{"compound": "NbVI6", "space_group": "P-31m, trigonal", "system": "neutral vanadium interstitial, vs. pure elements, 24 atoms/cell", "method": "PET-OMat-S+D3(BJ) (machine-learned potential)", "formation energy [eV]": 0.83}